gas-phase dissociation Ti(iPr)Cl3 → TiCl3 + iPr | r2SCAN-D4//ωB97X-D3(BJ) (remark: not checked against measurements) | bond dissociation energy at 0 K 2.04 eV
the aqueous cleavage of the B-O bond of [B(OH)F2-OSiH3]⁻ (a cluster model of borosilicate glass) by acid hydrolysis with H3O⁺, 3 further explicit waters, etchant at 1 mol/L, dissociative path | ωB97M-V/C-PCM//B3LYP-D4 (remark: this method missed its lab check; no saddle was found, so a constrained structure stands in for it) | Gibbs energy of the second transition state relative to the separated reactants (B-O forms, 25 °C) 35.1 kJ/mol
freestanding Ga2O3 membrane with (-201) faces and 6 cation layers, taken from the β polymorph (C2/m), indexed on a 12.2 × 3.0 × 5.8 Å cell, at -2% biaxial strain, bare | r2SCAN+rVV10 (remark: not checked against measurements; the k-mesh can miss a band edge) | electron affinity (from the bulk band edge, mean of both faces) 5.30 eV
non-crystalline InGaZnO4 carrying 6.9 OH per nm² of surface, C atom (bonded to H and 2 C; one of 3 alike) of intact adsorbed MgCp2, coverage 0.86 per nm² | PBEsol ΔSCF on r2SCAN+rVV10 geometries (remark: its lab check passed, but had no case like this; one small patch, and a learned potential made the glass; the surface is metastable, as it has a lower form; partly dissociated, with a bond stretched by over 18%; a bond of the surface opens) | core-level C 1s binding energy (from the vacuum level of the adsorbate-free surface, calibrated to one measured line) 288.67 eV
a vacancy of N in free-standing monolayer ZrNCl (β) | r2SCAN+rVV10 + spin-orbit coupling (remark: such values missed their lab check) | transition level above valence band (+2/+1) 0.30 eV | transition level below conduction band (+2/+1) 1.89 eV | transition level relative to the vacuum level (+2/+1) -6.64 eV
pair of neutral Nb and Tl atoms in vacuum, lowest electronic state found, classical scattering by the repulsive part of the potential, Tl striking Nb at rest, by laboratory energy | scalar-relativistic r2SCAN (remark: not checked against measurements) | nuclear stopping cross section (at 320 eV) 775 eV Å² | nuclear stopping cross section (at 960 eV) 1480 eV Å² | nuclear stopping cross section (at 3200 eV) 2840 eV Å² | nuclear stopping cross section (at 9600 eV) 4730 eV Å²
monoclinic HfO2, manganese atom occupying a hafnium lattice site, charge +1, spin 2, about C1 symmetry, nucleus: O with 1 Mn at 1.84 Å and 2 Hf at 2.09 to 2.15 Å, 1.84 Å from the atom with the most spin | HSE06 (remark: the ground state is unsure) | principal ¹⁷O hyperfine value (smallest in size) -1.93 MHz | principal ¹⁷O hyperfine value (middle in size) -3.74 MHz | principal ¹⁷O hyperfine value (largest in size) 8.28 MHz | core-polarization part of the isotropic ¹⁷O hyperfine coupling 0.20 MHz
monoclinic ZrO2 [P21/c], Li on Zr's site, net spin 1 μB at charge -2 and 0 μB at charge -3 | HSE06 (remark: one charge is never the lowest (negative U); such energies were too low in their lab check) | vertical emission energy if radiative (electron capture at charge -2) 2.45 eV